HSE06 + spin-orbit coupling gives p-type transport in triclinic In₂(C₂O₄)(SeO₃)₂·4H₂O (P1̄) a S (900 K, doping 1e+18 cm⁻³) of 742 μV K⁻¹, a S (900 K, doping 1e+19 cm⁻³) of 543 μV K⁻¹, a S (900 K, doping 1e+20 cm⁻³) of 345 μV K⁻¹ and a S (900 K, doping 1e+21 cm⁻³) of 147 μV K⁻¹. HSE06 + spin-orbit coupling gives conduction electrons in monoclinic Pb₂(C₂O₄)Cl₂ (C2/m) a S (900 K, doping 1e+18 cm⁻³) of -766 μV K⁻¹, a S (900 K, doping 1e+19 cm⁻³) of -568 μV K⁻¹, a S (900 K, doping 1e+20 cm⁻³) of -370 μV K⁻¹ and a S (900 K, doping 1e+21 cm⁻³) of -172 μV K⁻¹. r2SCAN + spin-orbit coupling predicts that conduction electrons in monoclinic lutetium hafnate (C2/m) has a S (900 K, doping 1e+18 cm⁻³) of -540 μV K⁻¹, a S (900 K, doping 1e+19 cm⁻³) of -343 μV K⁻¹ and a S (900 K, doping 1e+20 cm⁻³) of -160 μV K⁻¹. r2SCAN + spin-orbit coupling gives holes in Y2O2(CN2) (P-3m1) a S (900 K, doping 1e+18 cm⁻³) of 843 μV K⁻¹, a S (900 K, doping 1e+19 cm⁻³) of 645 μV K⁻¹, a S (900 K, doping 1e+20 cm⁻³) of 446 μV K⁻¹ and a S (900 K, doping 1e+21 cm⁻³) of 248 μV K⁻¹. r2SCAN + spin-orbit coupling predicts that tetragonal Ba₂HfTe₂S₂ (I4/mmm) (remark: The undoped crystal's own electrons and holes change the coefficient by 10 μV/K or more up to 10¹⁸ per cm³ at 300 K, up to 10¹⁹ at 600 K and up to 10²⁰ at 900 K, and the second set's often at heavier doping and lower temperature too. Those values, of which some even have their sign reversed, hang on the gap, and on giving electrons and holes the same relaxation time. r2SCAN usually makes a gap too narrow. HSE06 gives these bands a gap of 0.56 eV) has a thermoelectric power of the undoped crystal parallel to the a axis at room temperature of -319 μV K⁻¹, a thermoelectric power of the undoped crystal parallel to the a axis at 600 K of -205 μV K⁻¹, a thermoelectric power of the undoped crystal parallel to the a axis at 900 K of -166 μV K⁻¹, an intrinsic Seebeck coefficient along the c axis at room temperature of 576 μV K⁻¹, an intrinsic Seebeck coefficient along the c axis at 600 K of 407 μV K⁻¹ and an intrinsic Seebeck coefficient along the c axis at 900 K of 360 μV K⁻¹. r2SCAN + spin-orbit coupling gives p-type transport in grumiplucite (Bi₂HgS₄) (C2/m) (remark: The undoped crystal's own electrons and holes change the coefficient by 10 μV/K or more up to 10¹⁸ per cm³ at 900 K, and the second set's often at heavier doping and lower temperature too. Those values hang on the gap, and on giving electrons and holes the same relaxation time. r2SCAN usually makes a gap too narrow. HSE06 gives these bands a gap of 1.35 eV) a (S²σ/τ)_max at room temperature of 11 ×10¹⁰ W/(m K² s), a (S²σ/τ)_max at T = 600 K of 26 ×10¹⁰ W/(m K² s) and a (S²σ/τ)_max at T = 900 K of 37 ×10¹⁰ W/(m K² s). DFT (r2SCAN) gives monoclinic Zr₄C₃ (C2/m) a Tc (μ* = 0.10) of 0.28 K and a Tc (μ* = 0.16) of 0.00 K. r2SCAN+rVV10 gives orthorhombic ordered Mg₀.₅Hg₀.₅Se (Pmn2₁) (300 K) a lattice thermal conductivity along the a axis of 1.1 W/mK, a κph ∥ b of 0.43 W/mK and a κ_lat (c axis) of 0.70 W/mK.